Relaxed structures from a DFT study of interstitial C next to interstitial F in SiC (P63mc)

They can include metastable forms and reference structures, such as a clean host or a free molecule. Learned potentials proposed many of the starting structures, and made any amorphous part.

A periodic cell (C201FSi200, charge -2, net moment 1 μB), relaxed in DD-r2SCAN (15.1% exact exchange):
402
Lattice="15.3472 0 0 -7.6736 13.2911 0 0 0 20.0951" pbc="T T T"
Si 6.139 0 0
Si 9.208 0 0
Si 4.605 2.66 -0.001
Si 7.673 2.66 0.002
Si 10.742 2.66 -0.001
Si -3.07 5.317 -0.001
Si 3.07 5.317 -0.001
Si 6.139 5.318 0.003
Si 9.208 5.318 0.003
Si -4.605 7.974 0.001
Si 4.604 7.974 0.001
Si 7.673 7.975 0.002
Si -6.14 10.632 0.001
Si -3.07 10.631 -0.001
Si 0 10.631 -0.001
Si 3.07 10.631 -0.001
Si 6.139 10.632 0.001
C 6.139 0 1.88
C 9.207 0 1.88
C 1.536 2.658 1.875
C 4.606 2.66 1.878
C 7.673 2.659 1.883
C 10.74 2.66 1.878
C 13.811 2.658 1.875
C -3.071 5.317 1.88
C 0 5.318 1.877
C 3.071 5.317 1.88
C 6.139 5.318 1.885
C 9.208 5.318 1.885
C -4.604 7.975 1.884
C -1.538 7.976 1.877
C 1.537 7.976 1.877
C 4.604 7.975 1.884
C 7.673 7.975 1.885
C -6.139 10.632 1.883
C -3.07 10.632 1.88
C 0 10.632 1.88
C 3.069 10.632 1.88
C 6.139 10.632 1.883
C -4.604 13.289 1.877
C 4.603 13.289 1.877
C 7.673 13.289 1.877
Si 0 1.771 2.507
Si 3.072 1.771 2.506
Si 6.138 1.773 2.512
Si 9.208 1.773 2.512
Si 12.274 1.771 2.506
Si -1.536 4.43 2.51
Si 1.535 4.43 2.51
Si 4.603 4.431 2.516
Si 7.673 4.431 2.516
Si 10.744 4.431 2.516
Si -3.069 7.087 2.515
Si 0 7.094 2.504
Si 3.068 7.087 2.515
Si 6.138 7.089 2.516
Si 9.208 7.089 2.516
Si -4.604 9.747 2.514
Si -1.535 9.747 2.511
Si 1.535 9.747 2.511
Si 4.604 9.747 2.514
Si 7.673 9.748 2.515
Si -6.14 12.406 2.512
Si -3.069 12.404 2.509
Si 0 12.405 2.511
Si 3.068 12.404 2.509
Si 6.139 12.406 2.512
C 0 1.767 4.382
C 3.078 1.768 4.381
C 6.14 1.772 4.397
C 9.207 1.772 4.397
C 12.268 1.768 4.381
C -1.535 4.429 4.39
C 1.535 4.429 4.39
C 4.603 4.43 4.403
C 7.673 4.431 4.403
C 10.743 4.43 4.403
C -3.069 7.087 4.403
C 0 7.105 4.379
C 3.068 7.087 4.403
C 6.138 7.089 4.404
C 9.208 7.089 4.404
C -4.604 9.747 4.401
C -1.535 9.749 4.397
C 1.535 9.749 4.397
C 4.603 9.747 4.401
C 7.673 9.748 4.403
C -6.138 12.405 4.398
C -3.065 12.403 4.392
C 0 12.405 4.397
C 3.065 12.403 4.392
C 6.137 12.405 4.398
Si 0 0.005 5.028
Si 3.076 0.001 5.016
Si 6.14 0 5.021
Si 9.207 0 5.021
Si 12.271 0.001 5.016
Si 1.538 2.648 5.013
Si 13.808 2.647 5.012
Si 4.603 2.655 5.027
Si 7.673 2.656 5.024
Si 10.744 2.655 5.027
Si -3.063 5.311 5.034
Si 0 5.335 5.001
Si 3.063 5.311 5.034
Si 6.137 5.315 5.029
Si 9.21 5.315 5.029
Si -4.602 7.974 5.028
Si -1.533 7.977 5.026
Si 1.533 7.977 5.026
Si 4.601 7.974 5.028
Si 7.673 7.976 5.027
Si -6.138 10.636 5.027
Si -3.068 10.635 5.023
Si 0 10.634 5.022
Si 3.067 10.635 5.023
Si 6.137 10.636 5.027
C 0 5.382 6.842
C 6.142 -0.001 6.902
C 9.204 -0.001 6.902
C 1.538 2.637 6.861
C 13.809 2.637 6.86
C 4.606 2.658 6.902
C 7.673 2.657 6.902
C 10.741 2.658 6.902
C -3.066 5.312 6.915
C 3.066 5.312 6.915
C 6.139 5.317 6.91
C 9.208 5.317 6.91
C -4.604 7.976 6.908
C -1.538 7.984 6.904
C 1.538 7.984 6.904
C 4.603 7.976 6.908
C 7.673 7.977 6.908
C -6.138 10.635 6.907
C -3.068 10.636 6.903
C 0 10.636 6.903
C 3.067 10.636 6.903
C 6.137 10.635 6.907
C -4.59 13.285 6.887
C 4.589 13.285 6.887
C 7.673 13.288 6.906
Si 1.55 0.892 7.519
Si 4.608 0.889 7.532
Si 7.673 0.886 7.534
Si 10.739 0.889 7.532
Si 13.796 0.892 7.519
Si 6.138 3.54 7.537
Si 9.209 3.54 7.537
Si 0 3.638 7.497
Si -1.529 6.199 7.544
Si 1.529 6.199 7.544
Si 4.598 6.2 7.541
Si 7.673 6.204 7.538
Si 10.748 6.2 7.541
Si -3.067 8.866 7.535
Si 0 8.862 7.535
Si 3.066 8.866 7.535
Si 6.137 8.865 7.538
Si 9.21 8.865 7.538
Si -4.6 11.524 7.533
Si -1.534 11.521 7.534
Si 1.533 11.521 7.534
Si 4.599 11.524 7.533
Si 7.673 11.528 7.541
Si 3.049 3.535 7.561
Si 12.298 3.535 7.561
C -0.722 3.794 9.201
C 0.721 3.795 9.202
C 1.619 0.844 9.386
C 13.727 0.843 9.386
C 4.634 0.88 9.426
C 7.673 0.885 9.427
C 10.712 0.88 9.426
C 3.233 3.544 9.438
C 12.114 3.544 9.438
C 6.18 3.55 9.426
C 9.166 3.55 9.426
C 4.615 6.218 9.427
C 7.673 6.214 9.427
C 10.731 6.218 9.427
C -1.563 6.286 9.428
C 1.564 6.287 9.427
C -3.081 8.883 9.425
C 0 8.881 9.427
C 3.081 8.883 9.425
C 6.142 8.872 9.426
C 9.205 8.872 9.426
C -4.592 11.51 9.424
C -1.532 11.52 9.426
C 1.532 11.52 9.426
C 4.591 11.51 9.424
C 7.673 11.532 9.426
Si 0 0.045 10.039
Si 7.673 2.659 10.049
Si 3.077 5.315 10.036
Si 6.143 5.321 10.043
Si 9.203 5.321 10.043
Si 12.27 5.315 10.036
Si 0.001 5.383 10.014
Si -4.609 7.985 10.043
Si -1.548 8.014 10.048
Si 1.548 8.014 10.048
Si 4.608 7.985 10.043
Si 7.673 7.985 10.044
Si -6.142 10.648 10.043
Si -3.07 10.637 10.046
Si 0 10.638 10.046
Si 3.07 10.637 10.046
Si 6.141 10.648 10.043
Si -4.574 13.276 10.038
Si -1.526 13.287 10.048
Si 1.525 13.287 10.048
Si 4.573 13.276 10.038
Si 1.727 2.626 10.103
Si 13.619 2.625 10.103
Si 4.681 2.654 10.056
Si 10.665 2.654 10.056
F 0 2.009 10.605
C 4.644 2.652 11.948
C 7.673 2.656 11.939
C 10.703 2.652 11.948
C 0 5.294 11.913
C 3.082 5.33 11.93
C 6.143 5.32 11.932
C 9.204 5.32 11.932
C 12.265 5.33 11.93
C -4.607 7.982 11.931
C -1.535 7.982 11.936
C 1.535 7.982 11.936
C 4.607 7.982 11.931
C 7.673 7.981 11.931
C -6.135 10.635 11.932
C -3.065 10.632 11.935
C 0 10.633 11.935
C 3.065 10.632 11.935
C 6.134 10.635 11.932
C -4.59 13.289 11.938
C -1.528 13.287 11.938
C 1.528 13.287 11.938
C 4.589 13.289 11.938
C 1.65 2.675 12.027
C 13.696 2.675 12.027
C 7.673 13.264 11.954
Si 0 1.795 12.52
Si 0 7.075 12.544
Si 3.119 1.768 12.6
Si 6.153 1.768 12.571
Si 9.193 1.768 12.571
Si 12.227 1.768 12.601
Si -1.558 4.433 12.558
Si 1.558 4.434 12.558
Si 4.609 4.429 12.556
Si 7.673 4.43 12.558
Si 10.738 4.429 12.556
Si -3.073 7.093 12.552
Si 3.073 7.093 12.552
Si 6.139 7.092 12.555
Si 9.207 7.092 12.555
Si -1.533 9.746 12.563
Si 1.533 9.746 12.563
Si -4.605 9.75 12.556
Si 4.604 9.75 12.556
Si 7.673 9.755 12.555
Si -6.138 12.409 12.561
Si -3.066 12.402 12.562
Si 0 12.401 12.564
Si 3.066 12.402 12.562
Si 6.138 12.409 12.561
C 0 1.776 14.448
C -3.072 7.091 14.449
C 0 7.086 14.443
C 3.072 7.091 14.449
C 6.139 7.09 14.449
C 9.207 7.09 14.449
C 7.673 9.75 14.45
C 3.091 1.761 14.484
C 6.146 1.768 14.463
C 9.201 1.768 14.463
C 12.255 1.761 14.484
C -1.537 4.439 14.458
C 1.536 4.439 14.458
C 4.606 4.429 14.454
C 7.673 4.43 14.453
C 10.741 4.429 14.454
C -4.604 9.748 14.451
C -1.534 9.746 14.455
C 1.533 9.746 14.455
C 4.604 9.748 14.451
C -6.133 12.407 14.457
C -3.064 12.401 14.457
C 0 12.401 14.457
C 3.064 12.401 14.457
C 6.133 12.407 14.457
Si 0 0.01 15.062
Si 1.535 2.656 15.061
Si 4.612 2.657 15.082
Si 7.673 2.658 15.078
Si 10.735 2.657 15.082
Si 13.812 2.656 15.061
Si -3.069 5.317 15.069
Si 0 5.315 15.07
Si 3.069 5.317 15.069
Si 6.138 5.317 15.069
Si 9.208 5.317 15.069
Si -4.604 7.976 15.067
Si -1.534 7.971 15.064
Si 1.534 7.971 15.064
Si 4.604 7.976 15.067
Si 7.673 7.978 15.067
Si -6.138 10.637 15.069
Si -3.068 10.631 15.071
Si 0 10.631 15.073
Si 3.068 10.631 15.071
Si 6.138 10.637 15.069
Si -4.598 13.286 15.082
Si -1.533 13.288 15.076
Si 1.532 13.288 15.076
Si 4.598 13.286 15.082
C 0 0 16.954
C 6.139 -0.001 16.961
C 9.207 -0.001 16.961
C 1.537 2.659 16.955
C 4.609 2.66 16.966
C 7.673 2.66 16.962
C 10.737 2.66 16.966
C 13.81 2.659 16.955
C 0 5.317 16.957
C 3.072 5.318 16.957
C 6.14 5.318 16.956
C 9.207 5.318 16.956
C 12.275 5.318 16.957
C -4.605 7.975 16.954
C -1.535 7.973 16.953
C 1.534 7.973 16.953
C 4.605 7.975 16.954
C 7.673 7.976 16.955
C -6.139 10.632 16.956
C -3.07 10.631 16.957
C 0 10.632 16.958
C 3.069 10.631 16.957
C 6.139 10.632 16.956
C -4.602 13.287 16.965
C 4.602 13.287 16.965
Si 1.534 0.887 17.581
Si 4.605 0.886 17.587
Si 7.673 0.887 17.587
Si 10.742 0.886 17.587
Si 13.813 0.887 17.581
Si 0 3.543 17.579
Si 3.069 3.545 17.583
Si 6.14 3.547 17.589
Si 9.206 3.547 17.589
Si 12.278 3.545 17.583
Si -1.535 6.201 17.582
Si 1.535 6.201 17.582
Si 4.605 6.203 17.583
Si 7.673 6.204 17.583
Si 10.742 6.203 17.583
Si -3.07 8.859 17.581
Si 0 8.858 17.581
Si 3.069 8.859 17.581
Si 6.139 8.861 17.583
Si 9.208 8.861 17.583
Si -4.605 11.517 17.586
Si -1.535 11.517 17.585
Si 1.535 11.517 17.585
Si 4.604 11.517 17.586
Si 7.673 11.521 17.581
C 1.535 0.885 19.471
C 4.605 0.886 19.476
C 7.673 0.887 19.475
C 10.742 0.886 19.475
C 13.812 0.885 19.471
C 0 3.544 19.47
C 3.07 3.545 19.472
C 6.14 3.547 19.476
C 9.206 3.547 19.476
C 12.276 3.545 19.472
C -1.536 6.203 19.472
C 1.535 6.203 19.472
C 4.605 6.203 19.474
C 7.673 6.204 19.475
C 10.741 6.203 19.474
C -3.071 8.86 19.471
C 0 8.86 19.471
C 3.07 8.86 19.471
C 6.139 8.86 19.474
C 9.208 8.86 19.474
C -4.605 11.516 19.475
C -1.535 11.518 19.474
C 1.535 11.518 19.474
C 4.604 11.516 19.475
C 7.673 11.518 19.472
Si 0 -0.001 20.092
Si 3.068 -0.001 20.093
Si 12.278 -0.001 20.093
Si -1.535 2.658 20.091
Si 1.534 2.658 20.091
Si 0 5.316 20.092
Si -1.536 7.974 20.092
Si 1.536 7.974 20.092

A periodic cell (C201FSi200, charge -3), relaxed in DD-r2SCAN (15.1% exact exchange):
402
Lattice="15.3472 0 0 -7.6736 13.2911 0 0 0 20.0951" pbc="T T T"
Si -0.001 0.005 0.003
Si 3.07 0.005 0.003
Si 6.142 0.004 0.003
Si 12.275 0.004 0.003
Si -1.538 2.664 0.002
Si 1.534 2.663 0.004
Si 4.606 2.664 0.002
Si 0 5.322 0
Si 3.069 5.322 0
Si 1.534 7.977 0.001
Si -6.139 10.637 -0.001
Si -3.067 10.636 0
Si 0.001 10.634 0.002
Si 3.068 10.634 0.002
Si 6.136 10.636 0
C -0.001 0.008 1.882
C 3.07 0.008 1.882
C 6.141 0.005 1.882
C 12.275 0.005 1.882
C -1.536 2.664 1.881
C 1.534 2.664 1.884
C 4.605 2.664 1.88
C 7.673 2.66 1.867
C 10.743 2.659 1.866
C -3.057 5.332 1.85
C 0.001 5.323 1.88
C 3.068 5.323 1.88
C 6.126 5.332 1.85
C 9.208 5.333 1.861
C -4.595 7.992 1.857
C -1.533 7.981 1.878
C 1.534 7.978 1.882
C 4.602 7.981 1.878
C 7.664 7.992 1.857
C -6.139 10.643 1.876
C -3.067 10.641 1.878
C 0 10.635 1.883
C 3.068 10.635 1.883
C 6.136 10.641 1.878
C 1.534 13.285 1.869
Si -0.004 1.781 2.518
Si 3.073 1.781 2.518
Si 6.144 1.78 2.522
Si 9.208 1.767 2.508
Si 12.272 1.78 2.522
Si -1.538 4.439 2.512
Si 1.534 4.438 2.515
Si 4.607 4.439 2.512
Si 7.657 4.443 2.484
Si 10.759 4.443 2.484
Si -3.073 7.096 2.508
Si -0.002 7.093 2.515
Si 3.071 7.093 2.515
Si 6.142 7.096 2.508
Si 9.208 7.121 2.485
Si 1.534 9.75 2.517
Si -4.603 9.756 2.511
Si -1.536 9.751 2.515
Si 4.605 9.751 2.515
Si 7.672 9.756 2.511
Si -6.139 12.413 2.514
Si -3.067 12.413 2.515
Si 0.001 12.408 2.517
Si 3.068 12.408 2.517
Si 6.136 12.413 2.515
C 7.616 4.459 4.32
C 10.801 4.459 4.319
C 9.208 7.163 4.328
C 9.208 1.723 4.368
C -0.002 1.783 4.404
C 3.071 1.783 4.404
C 6.141 1.773 4.401
C 12.275 1.773 4.401
C -1.529 4.438 4.397
C 1.534 4.438 4.402
C 4.598 4.438 4.397
C -3.07 7.105 4.396
C -0.002 7.093 4.402
C 3.071 7.093 4.402
C 6.139 7.105 4.396
C 1.534 9.746 4.405
C -4.601 9.772 4.391
C -1.537 9.751 4.402
C 4.606 9.751 4.402
C 7.67 9.772 4.391
C -6.139 12.421 4.399
C -3.07 12.414 4.398
C -0.003 12.396 4.405
C 3.072 12.396 4.405
C 6.139 12.414 4.398
Si -0.002 0.01 5.024
Si 3.071 0.01 5.024
Si 6.139 0.006 5.028
Si 12.277 0.006 5.028
Si 1.534 2.665 5.026
Si 4.618 2.665 5.03
Si 7.701 2.673 5.049
Si 10.715 2.673 5.05
Si 13.798 2.665 5.03
Si -0.005 5.317 5.024
Si 3.074 5.317 5.024
Si 6.149 5.326 5.014
Si 12.267 5.326 5.014
Si 9.208 5.368 4.953
Si -4.61 7.996 5.03
Si -1.544 7.978 5.028
Si 1.535 7.973 5.026
Si 4.613 7.978 5.028
Si 7.68 7.995 5.03
Si -6.139 10.646 5.022
Si -3.072 10.645 5.026
Si -0.004 10.63 5.03
Si 3.073 10.63 5.03
Si 6.141 10.645 5.026
Si 1.534 13.282 5.03
F 9.208 3.678 5.784
C 9.209 5.881 6.683
C 0 0.011 6.908
C 3.069 0.011 6.908
C 1.534 2.665 6.91
C 4.611 2.661 6.916
C 13.806 2.661 6.916
C -0.007 5.316 6.907
C 3.076 5.316 6.907
C 6.166 5.304 6.897
C 12.25 5.304 6.897
C -1.537 7.974 6.911
C 1.535 7.966 6.909
C 4.606 7.974 6.911
C -4.553 8.082 6.904
C 7.623 8.081 6.905
C -0.003 10.615 6.913
C 3.072 10.615 6.913
C -6.139 10.661 6.904
C -3.061 10.658 6.906
C 6.13 10.658 6.906
C -1.558 13.245 6.909
C 1.534 13.248 6.923
C 4.626 13.245 6.909
C 7.592 2.5 6.956
C 10.824 2.501 6.957
Si 1.534 0.893 7.533
Si 4.61 0.886 7.535
Si 13.806 0.886 7.535
Si -0.01 3.542 7.534
Si 3.079 3.542 7.534
Si -1.562 6.191 7.531
Si 1.535 6.194 7.535
Si 4.631 6.191 7.531
Si 7.676 6.272 7.531
Si 10.741 6.275 7.53
Si -0.004 8.845 7.537
Si 3.073 8.845 7.537
Si -3.059 8.902 7.537
Si 6.128 8.902 7.537
Si 9.208 8.88 7.527
Si -4.602 11.529 7.532
Si -1.542 11.505 7.539
Si 1.535 11.492 7.541
Si 4.611 11.505 7.539
Si 7.671 11.529 7.532
Si 7.635 0.801 7.561
Si 10.781 0.802 7.561
Si 6.183 3.529 7.561
Si 12.234 3.529 7.561
Si 9.208 3.209 7.685
C 9.204 4.913 7.805
C 1.534 0.888 9.428
C 4.607 0.882 9.432
C 13.809 0.882 9.432
C -0.004 3.54 9.429
C 3.072 3.54 9.429
C -1.532 6.195 9.425
C 1.534 6.194 9.427
C 4.601 6.195 9.425
C 7.612 6.282 9.436
C 10.803 6.281 9.434
C 0 8.848 9.429
C 3.069 8.848 9.429
C -3.059 8.882 9.432
C 6.128 8.882 9.432
C 9.208 8.876 9.432
C -4.603 11.525 9.428
C -1.539 11.502 9.434
C 1.534 11.491 9.435
C 4.608 11.502 9.434
C 7.672 11.525 9.428
C 7.653 0.817 9.455
C 10.763 0.817 9.455
C 6.157 3.538 9.454
C 12.259 3.538 9.454
C 9.208 3.305 9.59
Si 9.208 5.241 9.658
Si -0.002 0.002 10.045
Si 3.071 0.002 10.045
Si 1.534 2.659 10.044
Si 4.617 2.66 10.048
Si 13.799 2.66 10.048
Si -0.006 5.314 10.041
Si 3.075 5.314 10.041
Si 6.16 5.331 10.045
Si 12.256 5.331 10.044
Si -1.543 7.968 10.041
Si 1.534 7.965 10.044
Si 4.612 7.968 10.041
Si -6.139 10.635 10.043
Si -3.07 10.631 10.05
Si -0.003 10.618 10.047
Si 3.072 10.618 10.047
Si 6.139 10.631 10.05
Si 7.66 2.585 10.111
Si 10.756 2.585 10.111
Si -4.597 7.991 10.057
Si 7.666 7.992 10.058
Si -1.544 13.263 10.061
Si 1.534 13.262 10.06
Si 4.613 13.263 10.061
C 0.001 0 11.936
C 3.068 0 11.936
C -1.532 2.652 11.94
C 1.534 2.657 11.933
C 4.601 2.652 11.94
C -0.002 5.312 11.931
C 3.071 5.312 11.931
C 6.141 5.313 11.936
C 9.208 5.299 11.888
C 12.275 5.313 11.936
C -4.607 7.984 11.945
C -1.538 7.97 11.932
C 1.534 7.968 11.932
C 4.607 7.97 11.932
C 7.676 7.984 11.945
C -6.139 10.638 11.935
C -3.075 10.631 11.94
C -0.003 10.625 11.937
C 3.072 10.625 11.937
C 6.144 10.631 11.94
C -1.545 13.278 11.95
C 1.534 13.276 11.948
C 4.614 13.278 11.95
C 7.649 2.628 11.986
C 10.767 2.628 11.986
Si 7.701 4.434 12.532
Si 10.715 4.434 12.532
Si 9.208 7.046 12.522
Si 0 1.772 12.559
Si 3.069 1.772 12.559
Si 6.128 1.761 12.584
Si 9.208 1.764 12.572
Si 12.288 1.761 12.584
Si -1.545 4.429 12.555
Si 1.534 4.43 12.554
Si 4.613 4.428 12.556
Si -3.08 7.083 12.552
Si -0.004 7.084 12.554
Si 3.073 7.084 12.554
Si 6.149 7.083 12.552
Si -4.611 9.742 12.564
Si -1.54 9.741 12.557
Si 1.534 9.741 12.558
Si 4.609 9.741 12.557
Si 7.679 9.742 12.564
Si -6.139 12.404 12.559
Si -3.075 12.398 12.567
Si -0.004 12.398 12.565
Si 3.073 12.398 12.565
Si 6.144 12.398 12.567
C 1.534 4.429 14.448
C 7.671 4.425 14.447
C 10.745 4.425 14.447
C -3.07 7.087 14.448
C -0.001 7.086 14.448
C 3.07 7.086 14.448
C 6.139 7.087 14.449
C 9.208 7.085 14.44
C 0.002 1.771 14.453
C 3.067 1.771 14.453
C 6.128 1.763 14.471
C 9.208 1.764 14.464
C 12.288 1.763 14.471
C -1.534 4.427 14.451
C 4.603 4.427 14.451
C -4.607 9.749 14.456
C -1.537 9.745 14.451
C 1.534 9.744 14.451
C 4.606 9.745 14.451
C 7.676 9.749 14.456
C -6.139 12.406 14.453
C -3.074 12.402 14.458
C -0.003 12.4 14.458
C 3.072 12.4 14.458
C 6.143 12.402 14.458
Si 0.001 0 15.073
Si 3.067 0 15.073
Si -1.532 2.657 15.075
Si 1.534 2.658 15.07
Si 4.601 2.657 15.075
Si 7.671 2.659 15.067
Si 10.745 2.659 15.067
Si -0.002 5.314 15.066
Si 3.071 5.314 15.066
Si 6.144 5.312 15.062
Si 9.208 5.313 15.054
Si 12.272 5.312 15.062
Si -1.539 7.971 15.065
Si 1.534 7.971 15.067
Si 4.608 7.971 15.065
Si 7.68 7.97 15.059
Si 10.736 7.97 15.059
Si -6.139 10.634 15.072
Si -3.073 10.63 15.071
Si -0.002 10.629 15.07
Si 3.071 10.629 15.07
Si 6.142 10.63 15.072
Si -1.539 13.286 15.078
Si 1.534 13.288 15.074
Si 4.608 13.287 15.078
C -3.068 5.317 16.949
C 6.137 5.317 16.949
C 9.208 5.317 16.946
C -4.604 7.977 16.948
C -1.534 7.976 16.949
C 4.603 7.976 16.949
C 7.673 7.977 16.948
C 0 0.002 16.958
C 3.069 0.002 16.958
C -1.532 2.66 16.958
C 1.534 2.66 16.956
C 4.601 2.659 16.958
C 7.672 2.657 16.954
C 10.744 2.657 16.954
C 0.001 5.317 16.951
C 3.068 5.317 16.951
C 1.534 7.974 16.953
C -6.139 10.637 16.956
C -3.069 10.634 16.956
C -0.001 10.631 16.955
C 3.07 10.631 16.955
C 6.138 10.634 16.956
C -1.536 13.289 16.96
C 1.534 13.288 16.957
C 4.605 13.289 16.96
Si 1.534 0.889 17.586
Si 4.604 0.888 17.587
Si 7.674 0.887 17.583
Si 10.742 0.887 17.583
Si 13.812 0.888 17.587
Si 0 3.547 17.585
Si 3.069 3.547 17.585
Si 6.139 3.546 17.581
Si 9.208 3.547 17.578
Si 12.277 3.546 17.581
Si -1.534 6.204 17.576
Si 1.534 6.203 17.581
Si 4.603 6.204 17.576
Si 7.675 6.203 17.574
Si 10.741 6.203 17.574
Si -3.07 8.861 17.577
Si -0.001 8.86 17.582
Si 3.069 8.86 17.582
Si 6.138 8.861 17.577
Si 9.208 8.862 17.577
Si -4.604 11.521 17.585
Si -1.534 11.518 17.586
Si 1.534 11.517 17.583
Si 4.603 11.518 17.586
Si 7.673 11.521 17.585
C 1.534 0.891 19.475
C 4.605 0.89 19.475
C 7.674 0.886 19.468
C 10.742 0.886 19.468
C 13.811 0.89 19.475
C 0 3.548 19.474
C 3.069 3.548 19.474
C 6.138 3.548 19.466
C 9.208 3.548 19.464
C 12.279 3.548 19.466
C -1.529 6.209 19.461
C 1.534 6.206 19.47
C 4.598 6.209 19.461
C 7.671 6.209 19.459
C 10.745 6.209 19.459
C -3.065 8.867 19.463
C 0.001 8.863 19.471
C 3.068 8.863 19.471
C 6.134 8.867 19.463
C 9.208 8.867 19.464
C -4.603 11.524 19.472
C -1.533 11.522 19.473
C 1.534 11.517 19.47
C 4.602 11.522 19.473
C 7.672 11.524 19.473
Si 7.674 2.661 20.091
Si 10.742 2.661 20.091
Si -3.065 5.326 20.081
Si 6.134 5.326 20.081
Si 9.208 5.324 20.087
Si -4.6 7.981 20.083
Si -1.534 7.978 20.093
Si 4.603 7.978 20.093
Si 7.669 7.981 20.083
Si 1.534 13.29 20.092
